DFT results

Q: What does r²SCAN give for BC2As [I-42d]?
A: The net spin moment is 0.00 μB per atom.

Q: What does r²SCAN give for MgTiRuSn [F-43m, no. 216]?
A: The net spin moment is 0.00 μB per atom.

Q: What does LDA give for MgRhB4 [Cmmm, no. 65]?
A: The net spin moment is 0.00 μB per atom.

Q: What does r2SCAN+rVV10 give for BaSr3In5Ga3Ge15 [R3, no. 146]?
A: The net spin moment is 0.00 μB per atom.